Computed values

Within r2SCAN, hexagonal P2 S1 Sc3 (No. 194) is found to have a shear modulus of 71 GPa and a Young's modulus of 173 GPa.